First-principles data

| Crystal | Space group | System | Functional | Remark | Surface energy [J/m²] |
|---|---|---|---|---|---|
| Ti8Ta(1 1 0) | I4/mmm | film thickness 6.1 Å | HSEsol | doubtful: it includes the strain energy of another functional's geometry | 1.84 |
| Ti2NbIn(1 1 0) | P4/mmm | film thickness 9.4 Å | WC | doubtful: it includes the strain energy of another functional's geometry | 1.88 |
| Ni3Ag3Sn2 | R-3m | (11-20) surface, 6.5 Å film | r2SCAN | - | 1.08 |
| AgCu9 | C2/m | (100) surface, 12.1 Å film | r²SCAN+D4 | doubtful: it includes the strain energy of another functional's geometry | 2.11 |
| Zr2NbPd(1 1 0) | P4/mmm | film thickness 9.5 Å | r²SCAN+SOC | doubtful: it includes the strain energy of another functional's geometry | 1.88 |
| Tl2HSBr(1 0 0) | P2_1/m | film thickness 6.0 Å | N12 | doubtful: it includes the strain energy of another functional's geometry | 0.01 |
| MoSi2-type Au2Al(1 0 0) | - | film thickness 8.3 Å | LDA | doubtful: it includes the strain energy of another functional's geometry | 1.49 |
| BaMoF6 | R-3m | (11-20) surface, 7.5 Å film | BEEF-vdW | doubtful: it includes the strain energy of another functional's geometry | 0.16 |